Calculated properties

Formula & Space group & Case & Theory & Remark & Result \\
\hline
a bilayer of GaSe-type In2SeTe (Se-In-In-Te from the bottom) in AbbA CaaC stacking & - & sites lettered from the bottom, anions in capitals & DFT (LDA) & not checked against measurements & energy relative to AbbA BccB stacking 6.58 meV per unit cell; interlayer spacing between the facing atomic planes 2.988 Å; electrostatic potential step (vacuum above minus below) 460.0 mV; interlayer shear mode of rigid layers 13.3 cm-1; interlayer breathing mode of rigid layers 23.4 cm-1 \\
monoclinic HfO2 & - & complex formed by a Cu interstitial defect and a substitutional Sn impurity at the Hf site, charge +2, spin 1/2, about C1 symmetry, nucleus: Cu with 4 O at 1.90 to 1.93 Å, 1 Sn at 2.53 Å and 1 Hf at 2.56 Å, part of the defect and with the most spin & DFT-HSE06 & transition-metal guests' couplings missed their lab check; much of the isotropic part may be the PAW potential's error; the orbital term is left out, and may be large & isotropic ⁶³Cu hyperfine coupling a -369 MHz \\
amorphous SiO2 terminated by -OSi(CH₃)₃ at 2.1 nm⁻² and -OH at 2.1 nm⁻² & - & etch step (*O)3Si(OH) + HF(g) + H2O(g) → (*O)2SiF(OH) + *OH + H2O(g) (HF breaking the Si-O back bond, with H2O as the proton's relay), Si site with initial Si-O bond lengths of 1.60, 1.61, 1.62 and 1.65 Å, cleavage of the 1.61 Å bond, 1.45 nm² surface cell & HSE06-D3(BJ)//r²SCAN+rVV10 with a CCSD(T) cluster correction & not checked against measurements; one patch of a glass that a learned potential made; one site of one small amorphous model; the product is barely a minimum & reaction energy (from the separated reactants to the adsorbed products, before desorption) 0.50 eV \\
monoclinic Ga2O3 & - & complex formed by a substitutional Ti impurity at the Ga site and a substitutional Li impurity at the Ga site, charge +1, spin 1, on the Ga site with 4 O at a mean 1.84 Å and the Ga site with 6 O at a mean 2.00 Å, about C1 symmetry, nucleus: Ga with 4 O at 1.82 to 1.89 Å, 1.89 Å from the atom with the most spin & DD-PBE0 on HSE06 geometries & the sign means little, as η is near 1 & quadrupole coupling eQVzz/h of ⁶⁹Ga 24.3 MHz \\
4H-SiC & - & complex formed by a substitutional P impurity at the Si site and antisite C on the Si sublattice, kk configuration on Si sites, total magnetic moment 1 μ_B for q = 0 and 0 μ_B for q = -1 & DFT-HSE06 & one charge is never the lowest (negative U); from an extrapolated curve; such barriers missed their lab check, and real ones can be far lower & classical capture barrier from the configuration-coordinate curves (hole capture at charge -1) 1.23 eV \\
diamond cubic Si & Fd-3m & In on Si's site next to interstitial Fe, net spin 4 μB at charge +1 and 3 μB at charge 0 & HISS + one-dimensional multiphonon theory with HSE06 coupling & from an extrapolated curve; such values missed their lab check badly, and real capture can be far faster & direct multiphonon capture cross-section at 300 K (hole capture at charge 0) 6.3e-17 cm² \\
monoclinic ZrO2 & P21/c & C on O's site next to Ga on Zr's site, charge 0, spin 1/2, on the O site with 3 Zr at a mean 2.09 Å, about C1 symmetry, nucleus: Ga with 3 O at 1.86 to 1.99 Å and 1 C at 1.92 Å, part of the defect, 1.92 Å from the atom with the most spin & DD-PBE0 on HSE06 geometries & this charge is never the stable one & quadrupole coupling eQVzz/h of ⁶⁹Ga -55.6 MHz; net spin on the atom (in its Voronoi cell) 0.006 electrons \\
initially adsorbate-free β-Si3N4(0001) surface in a rearranged configuration, carrying adsorbed Cl at 9.3/nm² & - & reaction Cl(g) → Cl(surface), A = 1.50 nm² per surface cell & RPBE//r²SCAN+rVV10 & not checked against measurements; a rebuilt layer, which a real surface needn't reach; its edge-sharing tetrahedra may be unusually reactive & mean reaction energy (from zero up to this coverage) -2.53 eV \\
gaseous FeCpEt(CO)2 & - & name: dicarbonyl(cyclopentadienyl)(ethyl)iron & ωB97X-D3(BJ) & - & Hirshfeld charge on the Fe atom 0.04 e; Hirshfeld charge on the cyclopentadienyl ligand 0.09 e; Hirshfeld charge on the ethyl ligand -0.13 e; Hirshfeld charge on each carbonyl ligand 0.00 e \\
complex of added H and an O dangling bond (two Al nearest neighbors) in the vicinity of the a-Al2O3/single-layer WSe2 interface & - & 1.5 angstroms inside the Al2O3 (amorphous) from interface 1 & r²SCAN+rVV10 & one site in one model; this method missed its lab check & O-H bond length (charge state 0) 0.960 Å; harmonic O-H stretch wavenumber (charge state 0) 3823 cm-1; anharmonic O-H stretch wavenumber (charge state 0) 3647 cm-1; harmonic O-D stretch wavenumber (charge state 0) 2783 cm-1; anharmonic O-D stretch wavenumber (charge state 0) 2690 cm-1 \\
reaction of Si(OH)(CH3)2(OSi(OH)3) with H2O2 in water to form Si(OH)(CH3)2(OOH) and Si(OH)4 & - & 1 M in pure H2O, no dissociation, no explicit solvent waters & r²SCAN-D4/SMD//B3LYP-D4 & checked against only a few measurements & Gibbs energy of reaction at 25 °C 16.3 kJ/mol \\
amorphous InGaZnO_x (In/Ga/Zn molar ratio 2/1/2) & - & O atom (bonded to 3 In and 1 Ga; to 2 In and 1 Ga without the defect; 3.33 Å from the defect) at an O vacancy (charge 0; the missing O was bonded to 3 In and 1 Zn; nearest metals In at 1.7 Å, Zn at 1.8 Å, In at 2.1 Å, In at 2.6 Å and Zn at 3.5 Å) & DFT-r2SCAN & not checked against measurements; a learned potential made the glass; with the core hole its sign may differ & initial-state O 1s binding-energy shift (relative to its element's mean in the defect-free film) 0.45 eV; initial-state O 1s binding-energy shift (relative to the same atom without the defect) 0.17 eV \\
near-interfacial In DB backed by one O and two P in the Al2O3/InP(001) heterostructure (In-terminated substrate) & - & 0.4 Å into the InP from interface 2, the lower cation-terminated (001) face of InP against Al2O3, total charge +1, reaction: In-H + H in a bond of the channel → bare In + H2 & DFT-HSE06 & one path at one site in one model; the atom ends bonded to another, not bare; the bonds that change differ from those named; the reactants have a lower arrangement; not checked against measurements & reaction energy (final less initial state) -0.78 eV \\
Mo(NH3)P adsorbed on Mo/N-terminated β-Mo2N(001) & - & - & r²SCAN+rVV10//rev-vdW-DF2 & the same calculation in rev-vdW-DF2 missed its lab check & formation energy (against Mo(s), NH3(g), PH3(g) and H2(g)) -2.12 eV \\
tetragonal Ti2CN & I41/amd & diffusion of interstitial Mn, chemically ordered alloy & DFT-r2SCAN & - & Bader charge of Mn (in the lowest state) 0.69 e; magnetic moment of Mn (in the lowest state) 1.68 μB; relaxation volume (in the lowest state) 18.5 Å³; shortest Mn-N distance (in the lowest state) 1.89 Å; shortest Mn-C distance (in the lowest state) 1.90 Å; shortest Mn-Ti distance (in the lowest state) 2.19 Å \\
reaction AlH3(N(CH3)3)* → AlH2(N(CH3)3)* + H* on Al-terminated RuAl(100) precovered with 1.9 chd per nm² & - & 1.61 nm² cell, chd: 1,3-cyclohexadiene & rev-vdW-DF2 & - & Al-H distance in the transition state (breaking bond) 3.78 Å; magnitude of the transition state's imaginary frequency (rigid slab) 161 cm-1; net Bader charge on the adsorbate in the transition state -0.59 e; zero-point correction to the forward barrier -0.09 eV \\